| Crystal | Method | Entropy of reaction at 298 K and 1 bar [J/(mol K)] | ΔZPE_rxn [kJ/mol] |
|---|---|---|---|
| exchange reaction GeH3Cl(g) + SiH4(g) → GeH4(g) + SiH3Cl(g) | ωB97X-D3(BJ) | -0.4 | 0.4 |